Computed values

crystal & symmetry & method & P$_{s}$ [μC/cm2] \\
\hline
BaBi$_{2}$O$_{6}$ & No. 162 & r2SCAN, at 0 K, by one route & 0 \\